Computed values

crystal & space group & theory & result \\
\hline
C$_{11}$H$_{16}$Ag$_4$I$_4$N$_4$ & P2/c, #13 & r2SCAN+rVV10 & closest C–H contact distance 1.08 Å; closest C–N contact distance 1.33 Å; closest Ag–N contact distance 2.26 Å; closest Ag–I contact distance 2.80 Å \\
NbS (niobium(II) sulfide) & P-6m2, #187 & r2SCAN & closest Nb–S contact distance 2.52 Å \\
BaCrC & P4/nmm & r2SCAN+rVV10 & closest Cr–C contact distance 2.02 Å; closest Ba–C contact distance 3.31 Å \\
Sr$_3$Sc$_2$O$_6$ & I4/mmm, #139 & r2SCAN & closest Sc–O contact distance 1.95 Å; closest Sr–O contact distance 2.41 Å \\
SrCaCuZn & R3m, #160 & r2SCAN+rVV10 & closest Cu–Zn contact distance 2.47 Å; closest Ca–Zn contact distance 3.08 Å; closest Sr–Cu contact distance 3.25 Å \\
CsU$_2$O$_6$ & Imma, #74 & r2SCAN+U & closest U–O contact distance 2.06 Å; closest Cs–O contact distance 3.41 Å \\
AsP & C2/m & r2SCAN+rVV10 & smallest phosphorus–phosphorus separation d$_{min}$ 2.22 Å; closest As–P contact distance 2.35 Å \\
AlSbSe$_4$ & C2/m, #12 & r2SCAN+rVV10 & closest Al–Se contact distance 2.57 Å; closest Sb–Se contact distance 2.64 Å \\
cubic barium metastannate & Pm-3m, #221 & r2SCAN & closest Sn–O contact distance 2.07 Å; closest Ba–O contact distance 2.92 Å \\
Ca$_3$YTi$_4$O$_{12}$ & Pm, #6 & r2SCAN & closest Ti–O contact distance 1.95 Å; closest Y–O contact distance 2.27 Å; closest Ca–O contact distance 2.33 Å \\
Mg$_2$HgZnSe$_4$ & I-42m, #121 & r2SCAN+rVV10 & closest Zn–Se contact distance 2.45 Å; closest Mg–Se contact distance 2.56 Å; closest Hg–Se contact distance 2.67 Å \\
ZnNiP$_4$O$_{12}$ & C2/c, #15 & r2SCAN+U & closest P–O contact distance 1.47 Å; closest Zn–O contact distance 2.00 Å; closest Ni–O contact distance 2.01 Å \\
BaLaMn$_2$O$_6$ & P4/mmm, #123 & r2SCAN & closest Mn–O contact distance 1.94 Å; closest La–O contact distance 2.66 Å; closest Ba–O contact distance 2.76 Å \\
Zr$_3$C$_2$O & C2/m, #12 & r2SCAN & closest Zr–C contact distance 2.28 Å; closest Zr–O contact distance 2.38 Å \\
C$_{10}$H$_{12}$Cl$_2$CuN$_4$O$_2$ & P-1, #2 & r2SCAN+rVV10 & closest Cu–Cl contact distance 2.27 Å \\
CoRhAs & Pnma, #62 & r2SCAN & closest Co–As contact distance 2.29 Å; closest Rh–As contact distance 2.45 Å \\
Zn$_2$SeS & P3m1, #156 & r2SCAN & closest Zn–S contact distance 2.33 Å; closest Zn–Se contact distance 2.42 Å \\
SrCu2O3 & Cmmm & r2SCAN & closest Cu–O contact distance 1.89 Å; closest Sr–O contact distance 2.63 Å \\
α-technetium(III) chloride & - & r2SCAN+rVV10 & closest Tc–Cl contact distance 2.24 Å \\
Sm3DyHo4 & Pmn21 & r2SCAN & smallest holmium–holmium separation d$_{min}$ 3.55 Å; closest Dy–Ho contact distance 3.56 Å; closest Sm–Ho contact distance 3.57 Å \\
ScAs$_3$S$_6$ & P2$_1$/m, #11 & r2SCAN+rVV10 & closest As–S contact distance 2.25 Å; closest Sc–S contact distance 2.63 Å \\
GaTe (gallium monotelluride) & C2/m, #12 & r2SCAN+rVV10 & smallest gallium–gallium separation d$_{min}$ 2.43 Å; closest Ga–Te contact distance 2.68 Å \\
stannite-type CuZn$_2$GaSe$_4$ & - & r2SCAN & closest Cu–Se contact distance 2.42 Å; closest Ga–Se contact distance 2.43 Å; closest Zn–Se contact distance 2.45 Å \\
Ni3Pb2S2 & R-3m & r2SCAN & closest Ni–S contact distance 2.17 Å; closest Ni–Pb contact distance 2.79 Å \\